| Crystal | Space group | Theory | Result |
|---|---|---|---|
| Tl4Si5O12 | C2/c | r2SCAN meta-GGA | mean Bader atomic volume of thallium 32.5 Å3; mean Bader atomic volume of silicon 2.8 Å3; mean Bader atomic volume of oxygen 17.5 Å3 |
| NiFeO(PO4) | #62 | r²SCAN+U | electron DOS effective mass 25 m_0; conduction-band effective DOS at 300 K 3.1e+21 cm⁻³; spacing of the two lowest conduction bands in the spin channel of the CBM 0.00 eV; hole mass 2.3 m_0; hole DOS effective mass 5.1 m_0; effective valence band density of states (300 K) 2.9e+20 cm⁻³ |
| LaIrAl4 | #63 | r2SCAN meta-GGA | mean Bader atomic volume of lanthanum 22.2 Å3; mean Bader atomic volume of iridium 36.8 Å3; mean Bader atomic volume of aluminum 14.5 Å3 |
| KHfON | #29 | r2SCAN meta-GGA | occupation n_3p per K atom 6.0; potassium 3p band centre (filled states only, valence band top at zero) -12.26 eV; occupation n_5d per Hf atom 2.0; hafnium 5d band centre (filled states only, valence band top at zero) -2.09 eV; occupation n_2p per O atom 5.0; oxygen 2p band centre (filled states only, valence band top at zero) -1.39 eV |